First-principles data

crystal  space group  system  theory  remark  valence band maximum below the vacuum level [eV]
Sn$_2$Te$_5$(100) slab  #12  17.5 Å film  optB86b-vdW  -  4.78
Mg$_2$PbS$_3$(11$\bar{2}$0) slab  #164  7.6 Å film  HISS  -  5.64
InSbGeTe4  R3m  sheet, 1 layer  DFT-HSE06  doubtful  5.59
MnAuO3  P21/m  (100) surface, 4.4 Å film  DFT-r2SCAN  not the ground state  6.60
HgO$_2$Rb$_2$(110) slab  #139  8.7 Å film  DFT (LDA)  -  4.22
KPZn(11$\bar{2}$0) slab  #194  8.1 Å film  DFT-r2SCAN  -  3.88
SSeSn$_2$  #26  free-standing 2D crystal, 3 layers  HSE06@PBE  doubtful  4.60
geikielite (magnesium titanate)  #148  (10$\bar{1}$1)-oriented surface, 16.7 Å film  r²SCAN+D3(BJ)  -  6.49
BiBr$_6$CdCs(11$\bar{2}$0) slab  #149  10.9 Å film  DFT-PBEsol  -  6.67
KTe  P63/mmc  (11-20) surface, 11.1 Å film  DFT (LDA)  -  3.75
alpha-magnesium sesquicarbide(100) slab  -  15.8 Å film  DFT-r2SCAN  -  4.91
LiORb(110) slab  #62  9.2 Å film  WC  -  1.87
FGaMoO$_4$(001) slab  #129  8.0 Å film  DFT-r2SCAN  -  8.33
BeCdSe$_2$(110) slab  #26  13.5 Å film  DFT-r2SCAN  -  5.97
CsHO(100) slab  #62  8.8 Å film  WC  -  3.36
K2PtCl6-type rubidium hafnium chloride(111) slab  -  5.8 Å film  DFT-PBEsol  -  6.96